{"compound": "amorphous InGaZnO4 generated with a cooling rate of 270 K/ps", "system": "nearest metal to an H on metal at an O vacancy holding one H (charge +1)", "method": "DFT-r2SCAN", "remark": "such values missed their lab check; a learned potential made the glass; some sites include a lasting rearrangement of the glass", "absolute ⁷¹Ga C_Q (highest of 14 sites where that metal is Ga) [MHz]": 29.2, "standard deviation (1σ) of the magnitude of the ⁷¹Ga quadrupolar coupling constant C_Q over 14 sites where that atom is Ga [MHz]": 7.6, "size of the quadrupole coupling C_Q of ⁷¹Ga (mean over the 9 sites where it's bonded to 3 O and 1 H) [MHz]": 17.9, "size of the quadrupole coupling C_Q of ⁷¹Ga (mean over the 4 sites where it's bonded to 4 O and 1 H) [MHz]": 13.8}